Simulation summary

When hexagonal ZrBr [P-6m2] is calculated with r2SCAN+rVV10, the ΔEf is -1.12 eV atom⁻¹. When monoclinic MnReI2Cl4 [C2] is calculated with r2SCAN+U, the ΔEf is -0.89 eV atom⁻¹. When tetragonal Cs2Tc3FeAs4 [P4/nmm] is calculated with r2SCAN meta-GGA, the ΔEf is -0.36 eV atom⁻¹. When monoclinic K2BiO2Cl [P2/c] is calculated with HSE06+D3, the ΔEf is -1.62 eV atom⁻¹. We ran r2SCAN+U on orthorhombic KMnMoF6 [Pmmm] and found that its ΔEf is -2.92 eV atom⁻¹. We ran r2SCAN+rVV10 on orthorhombic CsAuTiSe3 [Cmcm] and found that its ΔEf is -0.97 eV atom⁻¹. When monoclinic Mg2Zr3F15 [P2/m] is calculated with r2SCAN meta-GGA, the ΔEf is -3.82 eV atom⁻¹. When BaGdCuSe3 [Cmcm] is calculated with DFT (PBE), the ΔEf is -1.61 eV atom⁻¹. When trigonal Mg5Au5Sn7 [P3m1] is calculated with r2SCAN meta-GGA, the ΔEf is -0.39 eV atom⁻¹. When TlCdVO4 [Cm] is calculated with r2SCAN meta-GGA, the ΔEf is -1.86 eV atom⁻¹. We ran HSE06 hybrid DFT on LaTaO4 [P21/m] and found that its ΔEf is -3.23 eV atom⁻¹. When hexagonal BN is calculated with vdW-DF-cx, the ΔEf is -1.32 eV atom⁻¹. Experiment gives BN (P63/mmc) a formation enthalpy of -254.4 kJ/mol (hexagonal, 298 K). We ran r2SCAN meta-GGA on tetragonal Mg2Ni4GaBi [P4/mmm] and found that its ΔEf is -0.11 eV atom⁻¹. When monoclinic DyTaO4 [C2/c] is calculated with r2SCAN meta-GGA, the ΔEf is -3.58 eV atom⁻¹. When tetragonal Cs3Cd2Tl10 [I4mm] is calculated with r2SCAN meta-GGA, the ΔEf is -0.11 eV atom⁻¹. When tetragonal Pd2Cu2Au5In3 [P4/mmm] is calculated with r2SCAN meta-GGA, the ΔEf is -0.22 eV atom⁻¹.